Computed values

InGaZnO4 (amorphous, quench rate = 270 K/ps), O atom (bonded to 2 Ga and 1 Zn; 3.38 Å from the defect) at interstitial H (charge +1; as a hydroxyl; nearest metals Zn at 2.3 Å, Zn at 2.4 Å, Ga at 2.5 Å, Ga at 2.8 Å and In at 3.2 Å)
functional: r²SCAN
remark: such values missed their lab check; a learned potential made the glass
¹⁷O QCC (C_Q): 5.69 MHz
EFG asymmetry parameter η: 0.46